When Cd₂Ba₃As₄ (space group C2/m, monoclinic) is calculated with r2SCAN+rVV10, the −ε1/ε2 at 800 nm is 0.00.